First-principles data

According to MACE-MPA-0 (machine-learned potential), K3TaNb2O9 (space group Cm) (-1% biaxial strain in the (100) plane) has a total energy per atom referenced to zero strain of 1.798 meV per atom and an avg. in-plane stress (+ = tension) of -1.819 GPa.